DFT results

| Formula | System | Theory | Remark | Result |
|---|---|---|---|---|
| the reaction cyclo[C(O)CCHCHCHCH]* → cyclo[C(O)CCCHCHCH]* + H* on Ir(100) | - | r2SCAN+rVV10//rev-vdW-DF2 | the same calculation in rev-vdW-DF2 missed its lab check | activation barrier from the adsorbed reactant 0.61 eV |
| CH2CHCHC* → CHCHCHC* + H* on Co(0001) | - | rev-vdW-DF2 | this method missed its lab check | activation barrier from the adsorbed reactant 0.42 eV |
| SiH2I2* → SiHI2* + H* step on Si-terminated CoSi2(111) at a 1,4-diisopropyl-1,4-diazabutadiene (iPr-dad) precoverage of 0.7 nm⁻² | 1.49 nm² cell, iPr-dad: 1,4-diisopropyl-1,4-diazabutadiene | RPBE//rev-vdW-DF2 | the saddle is mainly another motion than the bond's breaking; the reactant is unbound in this method, so this means little | activation barrier from the adsorbed reactant 0.37 eV |
| conversion of surface-bound CO to surface C and surface O on rhodium (211) already carrying 9.4 CO per square nanometre | supercell area of 1.07 nm² | r2SCAN+rVV10//rev-vdW-DF2 | the same calculation in rev-vdW-DF2 missed its lab check on clean surfaces' barriers; the barrier may be too high, as the path starts above the reactants' lowest state; the slab's lower magnetic state isn't used | activation barrier from the adsorbed reactant 2.55 eV; reverse activation barrier from the separately adsorbed products 1.61 eV; energy of the transition state relative to the gas-phase reactant 0.76 eV; energy of the transition state less that on the clean surface, both relative to the gas 1.46 eV |
| reaction EtCpH* → (EtCp)* + H* on Ni/Si-terminated NiSi(111) precovered with 1.9 (EtCp) per nm² | 1.54 nm² cell, EtCpH: 1-ethylcyclopentadiene | optB88-vdW//rev-vdW-DF2 | the same calculation in rev-vdW-DF2 missed its lab check on clean surfaces' barriers | activation barrier from the adsorbed reactant 0.57 eV; reverse activation barrier from the separately adsorbed products 1.23 eV |
| reaction H2* → 2 H* on Si-terminated C54-TiSi2(111) precovered with 10.3 Cl per nm² | supercell area of 1.36 nm² | rev-vdW-DF2 | this method missed its lab check on clean surfaces' barriers; the surface itself rearranges; the layer rearranges into a lower form than its reference; an adsorbed state may be short-lived; the layer has a lower arrangement that the search missed; the barrier may be far too high, as the path may not begin at the reactant's lowest pose; counts from the reactant's rearranged layer; the top may be too high, as its layer is in a higher form than the reactant's; may include a further rebuilding of the surface | activation barrier from the adsorbed reactant 0.46 eV |
| scission of surface-bound Ru(CO)5 into surface-bound Ru(CO)4 and CO on Ru(0001) predosed with O to 10.1 atoms/nm² | supercell area of 1.59 nm² | optB88-vdW//rev-vdW-DF2 | the same calculation in rev-vdW-DF2 missed its lab check on clean surfaces' barriers; an adsorbed state may be short-lived | activation barrier from the adsorbed reactant 0.02 eV |
| reaction CHNH* → CH* + NH* on Al/Ni-terminated NiAl(110) precovered with 5.3 Al(CH3) per nm² | supercell area of 0.94 nm² | r2SCAN+rVV10//rev-vdW-DF2 | the same calculation in rev-vdW-DF2 missed its lab check on clean surfaces' barriers | activation barrier from the adsorbed reactant 1.37 eV; energy of the transition state less that on the clean surface, both relative to the gas 0.53 eV |
| elementary step AlH(CH3)* + * → AlH* + CH3* on Al-terminated Ni2Al3(10-11) | - | RPBE//rev-vdW-DF2 | - | activation barrier from the adsorbed reactant 0.74 eV |
| MoOCl3(a) → MoCl3(a) + O(a) on the Mo(110) surface with a preadsorbed aluminum density of 14.3 atoms/nm² | supercell area of 1.12 nm² | optB88-vdW//rev-vdW-DF2 | the same calculation in rev-vdW-DF2 missed its lab check on clean surfaces' barriers; it may split as it lands; further bonds break past the saddle | activation barrier from the adsorbed reactant 0.25 eV |
| reaction Sc(N(CH3)2)* → Sc* + N(CH3)2* on Sc/Si-terminated ScSi(010) (axes c < a < b) | - | optB88-vdW//rev-vdW-DF2 | the same calculation in rev-vdW-DF2 missed its lab check; only an estimate, as no saddle converged | activation barrier from the adsorbed reactant 1.03 eV |
| elementary step SiF2* → SiF* + F* on the Si-terminated (210) surface of HfSi (cell with b < c < a) | - | r2SCAN+rVV10//rev-vdW-DF2 | the same calculation in rev-vdW-DF2 missed its lab check | activation barrier from the adsorbed reactant 0.32 eV; energy of the transition state relative to the gas-phase reactant -1.91 eV |
| CH3* → CH2* + H* on θ-CuAl2(101) (Al/Cu-terminated) | - | rev-vdW-DF2 | this method missed its lab check | activation barrier from the adsorbed reactant 1.35 eV |
| CH2CCHC(CH2)O(ads) → CH2CCHCCH2(ads) + O(ads) on Al/Cu-terminated η2-CuAl(001) in the b < c < a axis setting | - | optB88-vdW//rev-vdW-DF2 | the same calculation in rev-vdW-DF2 missed its lab check; a much lower path may exist | activation barrier from the adsorbed reactant 1.41 eV |
| CH2CNH* → CHCNH* + H* on Pt(111) | - | r2SCAN+rVV10//rev-vdW-DF2 | the same calculation in rev-vdW-DF2 missed its lab check | activation barrier from the adsorbed reactant 0.86 eV; energy of the transition state relative to the gas-phase reactant -1.58 eV |
| dissociation of adsorbed MoBr into adsorbed Mo and Br on Si-terminated Mo3Si(110) precovered with 14.8 Si per nm² | supercell area of 1.35 nm² | optB88-vdW//rev-vdW-DF2 | the same calculation in rev-vdW-DF2 missed its lab check on clean surfaces' barriers; the surface itself rearranges; the layer has a lower arrangement that the search missed; the layer rearranges into a higher form than its reference, and a lower one may exist | activation barrier from the adsorbed reactant 0.80 eV; reverse activation barrier from the separately adsorbed products 0.15 eV |